Calculated properties

## bare C54-TiSi2(001), C atom (bonded to 3 H and C; C-C 1.52 Å) of intact adsorbed acetylacetone (enol), coverage 0.64 per nm²
r2SCAN ΔSCF on r2SCAN+rVV10 geometries results
remark: not checked against measurements; the thin slab distorts; the surface is metastable, as it has a lower form
core-level C 1s binding-energy shift (relative to C bonded to 3 H and C in gaseous Hacac, 1.49 Å from its heavy neighbour, after adding the adsorbate-free surface's work function): -2.21 eV
initial-state part of the C 1s shift (relative to C bonded to 3 H and C in gaseous Hacac, 1.49 Å from its heavy neighbour, after adding the adsorbate-free surface's work function): 0.28 eV
final-state (screening) part of the C 1s shift (relative to C bonded to 3 H and C in gaseous Hacac, 1.49 Å from its heavy neighbour, after adding the adsorbate-free surface's work function): -2.49 eV

## uncovered (110) face of tungsten, C atom (bonded to H and 2 C, and to W of the surface; one of 3 alike) of intact adsorbed aniline, surface coverage 0.88 nm⁻²
PBEsol ΔSCF on r2SCAN+rVV10 geometries results
remark: not checked against measurements
C 1s CLS after adding the surface's pre-adsorption work function (ref. C in gas-phase aniline, bonded to H and 2 C, non-H neighbours at 1.39 and 1.40 Å): -0.72 eV

## clean (110) surface of NiAl, C atom (bonded to 3 H and Al; one of 2 alike) of intact adsorbed AlHMe2, surface coverage 1.08 nm⁻²
PBEsol ΔSCF on r2SCAN+rVV10 geometries results
remark: not checked against measurements; partly dissociated, with a bond stretched by over 18%
core-level C 1s binding-energy shift (relative to C bonded to 3 H and Al in gaseous AlHMe2, after adding the adsorbate-free surface's work function): -1.88 eV

## bare Ru(0001), C atom (bonded to H and 2 C, and to Ru of the surface) of intact adsorbed acetylacetone (enol), coverage 0.99 per nm²
RPBE ΔSCF on r2SCAN+rVV10 geometries results
remark: not checked against measurements
core-level C 1s binding-energy shift (relative to C bonded to H and 2 C in gaseous Hacac, after adding the adsorbate-free surface's work function): -0.77 eV

## α-cristobalite SiO2(101) with 4.9 single silanols per nm², C atom (in C9H23HfN3; bonded to 3 H and N; C-N 1.45 Å; one of 2 alike) of the adsorbed product of the step O-Hf(NEtMe)3* + H → O-Hf(NEtMe)2(NMeCHMe)* + H2 (earlier: Hf(NEtMe)4 binds at O-H and loses NEtMe as HNEtMe), coverage 0.61 per nm²
r2SCAN ΔSCF on r2SCAN+rVV10 geometries results
remark: not checked against measurements; the product may have lower forms
C 1s core-level shift relative to C bonded to 3 H and one N in gas-phase Hf(NEtMe)4: -0.14 eV
carbon 1s chemical shift (initial-state part only) vs. C bonded to 3 H and N in gas-phase tetrakis(ethylmethylamino)hafnium: 0.29 eV
ΔBE_final-state(C 1s) relative to C bonded to 3 H and N in TEMAHf(g): -0.43 eV

## hydroxylated monoclinic HfO2(-111) surface (2.3 terminal OH/nm², 2.3 bridging OH/nm²), C atom (in C2H7OSi; bonded to 3 H and Si; one of 2 alike) of the adsorbed product of the step O-SiMe2(NMe2)* + H2O → O-SiMe2(OH)* + HNMe2 (earlier: SiMe2(NMe2)2 binds at O-H and loses NMe2 as HNMe2), surface coverage 0.76 nm⁻²
PBEsol ΔSCF on r2SCAN+rVV10 geometries results
remark: not checked against measurements; the product may have lower forms
C 1s XPS chemical shift vs. C bonded to 3 H and one Si in gas-phase BDMADMS: -0.32 eV

## bare Si(100), with buckled dimers (p(2×2)), C atom (in C2H6N; bonded to 3 H and N; one of 2 alike) of reacted Ta(NMe2)5 (split into C6H18N3Ta (on Si) and 2 × C2H6N (on Si)), coverage 0.85 per nm²
PBEsol ΔSCF on r2SCAN+rVV10 geometries results
remark: not checked against measurements; other products may be lower
core-level C 1s binding-energy shift (relative to C bonded to 3 H and N in gaseous Ta(NMe2)5): -0.57 eV

## SiO2 on polar 4H-SiC surfaces, C atom (bonded to 1 H at 1.08 Å and 3 Si at 1.86 to 1.88 Å; bonded to the added H; 3.9 Å into the 4H-SiC from the interface at the Si face (0001) of 4H-SiC) (the higher in binding energy of 2 such) at a Si vacancy with added 4 H (charge 0; 3.2 Å into the 4H-SiC from the interface at the Si face (0001) of 4H-SiC) in a stack
PBEsol ΔSCF on HSE06 geometries results
remark: atoms' shifts narrowly missed their lab check; one small model of the interface
C 1s binding energy shift with respect to the same atom without the defect: 0.03 eV
initial-state component of the C 1s CLS vs. the same atom in the defect-free cell: -0.22 eV
ΔEB^final(C 1s), screening term only, vs. the same atom without the defect: 0.25 eV

## beta-Si3N4 (P63/m), C on N's site, charge +1, on the N site with 3 Si at 1.73 Å, atom: C with 1 N at 1.73 Å and 3 Si at 1.90 Å, part of the defect
r2SCAN ΔSCF results
remark: such values missed their lab check
C 1s core-level binding energy shift relative to substitutional C on the Si site in charge state 0: -4.50 eV
C 1s initial-state CLS vs. C_Si (q = 0): -4.16 eV
final-state component of the C 1s CLS (vs. C_Si with q = 0): -0.34 eV

## clean (110) surface of RuAl, C atom (in C10H9Co2O4; bonded to O and Co, and to 2 Ru and Al of the surface) of reacted dicobalt hexacarbonyl tert-butylacetylene (split into C10H9Co2O4 (on Al and Ru), 2 × CO (on Ru) and H (on Ru)), surface coverage 1.00 nm⁻²
RPBE ΔSCF on r2SCAN+rVV10 geometries results
remark: not checked against measurements; other products may be lower
core-level C 1s binding-energy shift (relative to C bonded to O and Co in gaseous CCTBA, after adding the adsorbate-free surface's work function): -3.07 eV

## bare Ir(111), C atom (in CO; bonded to O, and to 3 Ir of the surface) of the adsorbed product of the step CoCp(CO)2 → Co(C5H5)(CO)* + CO*, coverage 0.98 per nm²
r2SCAN ΔSCF on r2SCAN+rVV10 geometries results
remark: not checked against measurements; the product may have lower forms
ΔBE(C 1s) vs. C bonded to O and Co in CpCo(CO)2(g), adsorbate-free work function added: -1.79 eV
initial-state part of the C 1s shift (relative to C bonded to O and Co in gaseous CoCp(CO)2, after adding the adsorbate-free surface's work function): 1.23 eV
final-state (screening) part of the C 1s shift (relative to C bonded to O and Co in gaseous CoCp(CO)2, after adding the adsorbate-free surface's work function): -3.02 eV

## clean (0001)-oriented α-Al2O3 surface, C atom (bonded to H and 2 C; C-C 1.40 to 1.41 Å; one of 2 alike) of intact adsorbed ZrCp(NMe2)3, surface coverage 0.73 nm⁻²
HSE06 ΔSCF on r2SCAN+rVV10 geometries results
remark: not checked against measurements; partly dissociated, with a bond stretched by over 18%; at best metastable, as a reacted form is lower
core-level C 1s binding-energy shift (relative to C bonded to H, 2 C and Zr in gaseous ZrCp(NMe2)3): -0.42 eV

## bare TiN(100), C atom (bonded to 2 H, O and C) of intact adsorbed SiMe3(OEt), coverage 0.86 per nm²
r2SCAN ΔSCF on r2SCAN+rVV10 geometries results
remark: not checked against measurements; the hole is probably overscreened in this small cell
core-level C 1s binding-energy shift (relative to C bonded to 2 H, O and C in gaseous SiMe3(OEt), after adding the adsorbate-free surface's work function): -1.29 eV
final-state (screening) part of the C 1s shift (relative to C bonded to 2 H, O and C in gaseous SiMe3(OEt), after adding the adsorbate-free surface's work function): -2.18 eV

## clean (100) surface of MgO, C atom (bonded to 3 H and N; one of 2 alike) of intact adsorbed SiMe3(NMe2), surface coverage 0.71 nm⁻²
PBEsol ΔSCF on r2SCAN+rVV10 geometries results
remark: not checked against measurements
XPS chemical shift of C 1s with respect to C bonded to 3 H and one N in gaseous (dimethylamino)trimethylsilane: -0.62 eV

## bare Si0.5Ge0.5(100), with buckled dimers (p(2×2)), C atom (in C2H6N; bonded to 3 H and N; one of 2 alike) of reacted SiMe2(NMe2)2 (split into C4H12NSi (on Ge and Si) and C2H6N (on Si)), coverage 0.82 per nm²
HSE06 ΔSCF on r2SCAN+rVV10 geometries results
remark: not checked against measurements; one random arrangement of the alloy; other products may be lower
C 1s XPS chemical shift vs. C bonded to 3 H and one N in gas-phase BDMADMS: -0.69 eV

## Mo(110)-(2×1)-O (θ = 1/2, 3-fold hollow sites), C atom (in C2H6N; bonded to 3 H and N; C-N 1.46 Å) of reacted Ta(NMe2)5 (split into C8H24N4Ta (on Mo and O) and C2H6N (on Mo)), surface coverage 0.89 nm⁻²
RPBE ΔSCF on r2SCAN+rVV10 geometries results
remark: not checked against measurements; other products may be lower
C 1s core-level shift with respect to C bound to 3 H and N in gaseous PDMAT after adding the adsorbate-free surface's work function: -0.35 eV